formula  space group  case  method  remark  direct MPE electron capture cross section at room temperature (initial charge 0) [cm²]
monoclinic hafnium oxide  No. 14  V_O–La_Hf complex, O site surrounded by 3 Hf atoms averaging 2.08 Å away, m_tot(q = 0) = 1 μB, m_tot(q = -1) = 0 μB  DD-r2SCAN + one-dimensional multiphonon theory with HSE06 coupling  other routes probably dominate; such values missed their lab check badly, and real capture can be far faster  1.6e-17